PBEsol, with HSE06's band energies gives RbAgCl4 (C2/c) an acoustic phonons' share of the electrons' resistance, to the nearest 5% of 5 %, a momentum relaxation time of electrons of 1 fs, an electron mobility from full matrix elements, along the best axis of 0.0 cm²/(V s), a size of the Seebeck coefficient with 10¹⁸ electrons per cm³, by that model of 780 μV/K, an electrons' density-of-states mass on HSE06's bands of 12.53 mₑ and a weighted electron mobility, the mobility times the density-of-states mass to the power 3/2 of 10 cm²/(V s).
DFT-r2SCAN predicts that Cd4ZnTe5 (R3m) has a lattice thermal conductivity along a at 300 K by the Boltzmann equation in r2SCAN of 3.88 W/(m K), a lattice thermal conductivity along b at 300 K by the Boltzmann equation in r2SCAN of 3.88 W/(m K), a lattice thermal conductivity along c at 300 K by the Boltzmann equation in r2SCAN of 3.63 W/(m K), a free path beyond which half of the heat is carried at 300 K by the Boltzmann equation in r2SCAN of 100.6 nm, a mean lattice thermal conductivity with one isotope of each element at 300 K by the Boltzmann equation in r2SCAN of 3.85 W/(m K) and a share of the heat-carrying phonons' scattering that is by four-phonon collisions at 300 K by the Boltzmann equation in r2SCAN of 24.8 %.
DFT-r2SCAN gives BiCu3O6 (Cmmm) a volume of 11 Å³/atom.
PBEsol, with the gap widened to HSE06's gives MgBeSi2P4 (I-4) an electronic permittivity with the gap widened to HSE06's of 8.3 and a static permittivity with the gap widened to HSE06's of 10.2.
PBEsol, for the best-conducting or the mean polarisation gives zirconium carbosulfide MAX phase (wavelength: 633, thickness: 10) (remark: above a zero of ε1 at 2.61 eV that is too damped to count) an energy of the lowest plasmon for the best-conducting or the mean polarisation of 20.12 eV.
DFT-r2SCAN predicts that ZrTa3C4 (R-3m) has a formation energy of -0.8 eV/atom.
DFT-r2SCAN gives Ba5As3 (P63/mcm) a density of 5.01 g/cm³, an energy above competing phases of -2 meV/atom and a cohesive energy of 3.62 eV/atom.
r2SCAN+U gives copper niobate (Pbcn) (remark: without scattering by spins) a lattice thermal conductivity along a at 300 K by the Boltzmann equation in r2SCAN+U of 3.35 W/(m K), a lattice thermal conductivity along b at 300 K by the Boltzmann equation in r2SCAN+U of 5.17 W/(m K), a lattice thermal conductivity along c at 300 K by the Boltzmann equation in r2SCAN+U of 4.96 W/(m K), a lattice thermal conductivity in its best direction at 300 K by the Boltzmann equation in r2SCAN+U of 5.17 W/(m K) and a mean lattice thermal conductivity with one isotope of each element at 300 K by the Boltzmann equation in r2SCAN+U of 4.53 W/(m K).